Computed values

| Formula | Case | Theory | Remark | Reaction energy with each species adsorbed separately [eV] |
|---|---|---|---|---|
| the reaction CHC(O)CCHCO* → CHC(O)CCHC* + O* on Ir(100) | - | optB88-vdW//rev-vdW-DF2 | not checked against measurements | 0.07 |
| reaction O$_{2}$* → 2 O* on Rh(111) precovered with 1.9 MeCp per nm² | 1.57 nm² cell | r²SCAN+rVV10//rev-vdW-DF2 | not checked against measurements; the slab's lower magnetic state isn't used | -2.64 |
| reaction Al(C2H5)* → Al* + C2H5* on Al/Cu-terminated θ-CuAl2(101) | - | RPBE//rev-vdW-DF2 | this method puts whole depositions too far uphill | 0.21 |
| reaction H$_{2}$O* → OH* + H* on Ru(10-15) precovered with 0.6 p-cymene per nm² | 1.69 nm² cell, cymene: p-cymene | RPBE//rev-vdW-DF2 | not checked against measurements; the search may have missed a lower arrangement of the layer | -0.74 |
| elementary step CH$_{3}$CH$_{2}$NCH$_{2}$* + * → CH$_{2}$CH$_{2}$NCH$_{2}$* + H* on Ni$_{2}$Al$_{3}$(10-11) with Al termination | - | RPBE//rev-vdW-DF2 | not checked against measurements | 0.34 |
| reaction Ti(N(CH3)2)2Cl2* → Ti(N(CH3)2)2Cl* + Cl* on Si/Ti-terminated Ti5Si3(0001) | - | r²SCAN+rVV10//rev-vdW-DF2 | this method puts whole depositions too far uphill; run without spin, with rev-vdW-DF2's change with spin added; the program warned about an electronic state | -1.36 |
| reaction HfH(cyclo[CCHCHCHCH])CpCl* → HfH(cyclo[CCHCHCHCH])(Cp)* + Cl* on Hf/N-terminated HfN(100) | - | RPBE//rev-vdW-DF2 | this method puts whole depositions too far uphill | -0.24 |
| the reaction Cu(dmap)* + H* → Cu* + Hdmap* on Al/Cu-terminated η2-CuAl(001) (axes b < c < a) | Hdmap: 1-dimethylamino-2-propanol, dmap: 1-dimethylamino-2-propoxide | r²SCAN+rVV10//rev-vdW-DF2 | this method puts whole depositions too far uphill | 1.30 |